Calculated properties

| Compound | Functional | Remark | Result |
|---|---|---|---|
| InAlAs (75% In)/In₀.₂₅Al₀.₇₅As₀.₃₇₅Sb₀.₆₂₅ heterojunction on a (001) In₀.₇₅Al₀.₂₅As substrate | HSE06+SOC | - | CBO (In₀.₂₅Al₀.₇₅As₀.₃₇₅Sb₀.₆₂₅ − In₀.₇₅Al₀.₂₅As) 0.967 eV; VBO (In₀.₇₅Al₀.₂₅As − In₀.₂₅Al₀.₇₅As₀.₃₇₅Sb₀.₆₂₅) -0.366 eV; theoretical band gap Eg of In₀.₇₅Al₀.₂₅As 0.851 eV; theoretical band gap Eg of In₀.₂₅Al₀.₇₅As₀.₃₇₅Sb₀.₆₂₅ 1.45 eV |
| GaAsSb (43.75% Sb)/AlAs heterojunction on a (001) AlAs substrate | HSE06+SOC | - | CBO (AlAs − GaAs₀.₅₆₂₅Sb₀.₄₃₇₅) -0.0567 eV; VBO (GaAs₀.₅₆₂₅Sb₀.₄₃₇₅ − AlAs) 1.19 eV; theoretical band gap Eg of GaAs₀.₅₆₂₅Sb₀.₄₃₇₅ 0.862 eV; theoretical band gap Eg of AlAs 1.99 eV |
| ZnCdSe (62.5% Zn)/MgSTe (6.25% Te) heterojunction on a (001) Zn₀.₆₂₅Cd₀.₃₇₅Se substrate | HSE06+SOC | - | CBO (MgS₀.₉₃₇₅Te₀.₀₆₂₅ − Zn₀.₆₂₅Cd₀.₃₇₅Se) 0.935 eV; VBO (Zn₀.₆₂₅Cd₀.₃₇₅Se − MgS₀.₉₃₇₅Te₀.₀₆₂₅) 0.773 eV; theoretical band gap Eg of Zn₀.₆₂₅Cd₀.₃₇₅Se 1.85 eV; theoretical band gap Eg of MgS₀.₉₃₇₅Te₀.₀₆₂₅ 3.56 eV |
| GaAs/GaAsSb (43.75% Sb) heterojunction on a (001) GaAs substrate | HSE06+SOC | - | CBO (GaAs₀.₅₆₂₅Sb₀.₄₃₇₅ − GaAs) 0.151 eV; VBO (GaAs − GaAs₀.₅₆₂₅Sb₀.₄₃₇₅) -0.589 eV; theoretical band gap Eg of GaAs 1.30 eV; theoretical band gap Eg of GaAs₀.₅₆₂₅Sb₀.₄₃₇₅ 0.866 eV |
| GaPSb (68.75% Sb)/Si₀.₀₉₃₇₅Ge₀.₇₈₁₂₅Sn₀.₁₂₅ heterojunction on a (110) In₀.₄₅Ga₀.₅₅As substrate | HSE06+SOC | this method failed a lab check: barrier for electrons | CBO (Si₀.₀₉₃₇₅Ge₀.₇₈₁₂₅Sn₀.₁₂₅ − GaP₀.₃₁₂₅Sb₀.₆₈₇₅) -0.591 eV |
| LaScO₃/CaSnO₃ heterojunction on a (001) NdScO₃ substrate | a dielectric-dependent hybrid+SOC | this method failed a lab check: barrier for electrons | CBO (CaSnO₃ − LaScO₃) -2.27 eV |
| In0.3125Ga0.6875As0.1875Sb0.8125/In0.125Ga0.875Sb on GaSb(001) | HSE06+SOC | - | CBO (In₀.₁₂₅Ga₀.₈₇₅Sb − In₀.₃₁₂₅Ga₀.₆₈₇₅As₀.₁₈₇₅Sb₀.₈₁₂₅) 0.233 eV; VBO (In₀.₃₁₂₅Ga₀.₆₈₇₅As₀.₁₈₇₅Sb₀.₈₁₂₅ − In₀.₁₂₅Ga₀.₈₇₅Sb) -0.0726 eV; theoretical band gap Eg of In₀.₃₁₂₅Ga₀.₆₈₇₅As₀.₁₈₇₅Sb₀.₈₁₂₅ 0.292 eV; theoretical band gap Eg of In₀.₁₂₅Ga₀.₈₇₅Sb 0.453 eV |
| SrSnO3/PbTiO3 on GdScO3(001) | a dielectric-dependent hybrid+SOC | this method failed a lab check: barrier for electrons | CBO (PbTiO₃ − SrSnO₃) -0.231 eV |
| InGaAs (68.75% In)/In₀.₃₁₂₅Al₀.₆₈₇₅As₀.₈₁₂₅Sb₀.₁₈₇₅ heterojunction on a (001) InP substrate | HSE06+SOC | - | CBO (In₀.₃₁₂₅Al₀.₆₈₇₅As₀.₈₁₂₅Sb₀.₁₈₇₅ − In₀.₆₈₇₅Ga₀.₃₁₂₅As) 0.884 eV; VBO (In₀.₆₈₇₅Ga₀.₃₁₂₅As − In₀.₃₁₂₅Al₀.₆₈₇₅As₀.₈₁₂₅Sb₀.₁₈₇₅) 0.140 eV; theoretical band gap Eg of In₀.₆₈₇₅Ga₀.₃₁₂₅As 0.477 eV; theoretical band gap Eg of In₀.₃₁₂₅Al₀.₆₈₇₅As₀.₈₁₂₅Sb₀.₁₈₇₅ 1.50 eV |
| InGaAs (81.25% In)/InAlAs (25% In) heterojunction on a (001) In₀.₃₇₅Al₀.₆₂₅As substrate | HSE06+SOC | - | CBO (In₀.₂₅Al₀.₇₅As − In₀.₈₁₂₅Ga₀.₁₈₇₅As) 0.919 eV; VBO (In₀.₈₁₂₅Ga₀.₁₈₇₅As − In₀.₂₅Al₀.₇₅As) 0.499 eV; theoretical band gap Eg of In₀.₈₁₂₅Ga₀.₁₈₇₅As 0.433 eV; theoretical band gap Eg of In₀.₂₅Al₀.₇₅As 1.85 eV |
| InGaAs (43.75% In)/AlP heterojunction on a (001) GaAs substrate | HSE06+SOC | - | CBO (AlP − In₀.₄₃₇₅Ga₀.₅₆₂₅As) 0.0342 eV; VBO (In₀.₄₃₇₅Ga₀.₅₆₂₅As − AlP) 1.09 eV; theoretical band gap Eg of In₀.₄₃₇₅Ga₀.₅₆₂₅As 0.760 eV; theoretical band gap Eg of AlP 1.89 eV |
| GaAsSb (75% Sb)/InAlAs (6.25% In) heterojunction on a (110) In₀.₂₉₇Ga₀.₇₀₃As substrate | HSE06+SOC | - | CBO (In₀.₀₆₂₅Al₀.₉₃₇₅As − GaAs₀.₂₅Sb₀.₇₅) 0.126 eV; VBO (GaAs₀.₂₅Sb₀.₇₅ − In₀.₀₆₂₅Al₀.₉₃₇₅As) 1.33 eV; theoretical band gap Eg of GaAs₀.₂₅Sb₀.₇₅ 0.465 eV; theoretical band gap Eg of In₀.₀₆₂₅Al₀.₉₃₇₅As 1.92 eV |